HSE06 gives the (001) surface of Cd3O2Cl2 [P21/c] (11.9 Å film) a computed band-gap energy of 2.93 eV.

PET-MAD-S 1.6 (machine-learned potential) predicts that the (010) facet of ordered CdS0.75Te0.25 [Cm] (slab thickness = 10.6 Å) has a surface formation energy of 0.30 J/m2.

HSE06 gives the point defect Se_{Te} (5-fold site) in RbCsTe3 [Cc] (on 1 of 18 sublattice sites) (remark: doubtful: it includes the strain energy of another functional's geometry) a substitutional energy of 0.09 eV.

PBEsol gives ZrY2CaP4 [P2/m] an electronic density of states near the Fermi level (within about 0.4 eV) of 0.177 states/eV per atom.

r2SCAN gives the point defect Cr_{Ti} (3-fold site) in Ti3C2Si [P6_3/mmc] (on 1 of 24 sublattice sites) a unit-cell parameter a of 3.059 Å, a cell length c of 17.60 Å, an average distance from the impurity site to the 3 nearest atoms of 1.999 Å and a volume change per atom of -1.002 %.

TASK gives the neutral point defect V_{Te} (site 2 of 2) in a sheet of ordered MoS0.5Se0.5Te (36-site supercell) (remark: doubtful) a valence band maximum below the vacuum level of 5.19 eV.

WC gives CoFe5Hf6 [Immm] a net spin moment of 0.11 μ_B/atom.

WC gives Cu3Ag5 [I4mm] (remark: doubtful: it includes the strain energy of another functional's geometry) a ΔH_f of 0.09 eV/atom.

PBEsol+D3(BJ) gives the (100) surface of Ga2AlN2P [Imm2] (10.2 Å film) (remark: doubtful: it includes the strain energy of another functional's geometry) a surface formation energy of 1.59 J/m2.

PBEsol predicts that the (100) surface of Y2Ni2Sn [P4/mbm] (7.3 Å film) has an electronic density of states near the Fermi level (within about 0.2 eV) of 0.743 states/eV per atom.

r2SCAN predicts that α-molybdenum diboride has an electronic density of states near the Fermi level (within about 0.4 eV) of 0.472 states/eV per atom.

AM05 gives the (001) surface of Ca8PtIn2 [C2/m] (6.7 Å film) a workfunction of 2.00 eV.

SOGGA predicts that the (10-10) facet of AlYMg [P6_3/mmc] (slab thickness = 13.1 Å) has an electronic density of states near the Fermi level (within about 0.2 eV) of 0.810 states/eV per atom.

PBEsol predicts that the (110) surface of BaSr2CrF8 [P-1] (3.5 Å film) has a net spin moment of 0.33 μ_B/atom.

r2SCAN predicts that the (101) facet of YB2C2 [I4/mcm] (slab thickness = 10.6 Å) has a mean NN distance of 1.710 Å, a slab thickness d between the centres of the outermost atoms of 9.216 Å and a shortest interatomic distance of 1.408 Å.

r2SCAN gives the (110) surface of MgSnSb2 [I-42d] (9.2 Å film) a surface formation energy of 0.51 J/m2.